Computed values

| Compound | Symmetry | Case | Functional | Remark | Effective mass of electrons [m0] |
|---|---|---|---|---|---|
| C2HCl5 | Pnma | at 2 GPa | r2SCAN+D4 | doubtful | 2.15 |
| monoclinic Ga$_{2}$S$_{3}$ | - | +2.4% biaxial strain in the (001) plane | PBEsol | - | 0.24 |
| P$_{2}$TeO$_{8}$ | C2/m | - | rVV10 | doubtful: it relaxed to a cell whose proportions differ from the given one's by over 8% | 1.38 |
| C$_{7}$H$_{3}$IN$_{4}$ | P2$_{1}$ | at 3 GPa | HSE06+D3(BJ) | - | 3.20 |
| MgZrTe$_{2}$ | P6$_{3}$/mmc | at 0.5 GPa | TM | doubtful: the gap is so narrow that the bands may be inverted | 0.60 |
| Ba$_{2}$Al$_{2}$O$_{5}$ | P4/mmm | on the lattice of Ba2Sc2O5 | PBEsol | - | 0.30 |
| LaTlSeTe | R3m | - | WC | - | 1.17 |
| ordered Mg$_{0.25}$Hg$_{0.5}$Zn$_{0.25}$Te | P-4m2 | +1% uniaxial strain along [001] | PBEsol | - | 0.04 |
| Na$_{3}$InCl$_{6}$ | R3 | - | PBEsol | - | 0.61 |
| C$_{34}$H$_{44}$ | P-1 | at 3 GPa | HISS | - | 2.10 |
| ordered NaBa$_{0.5}$Sr$_{0.5}$BO$_{3}$ | Cm | +2% biaxial strain in the (100) plane | PBEsol | - | 0.50 |
| cubic NaNbO$_{3}$ | - | at 8 GPa | v2-sregTM | doubtful | 0.40 |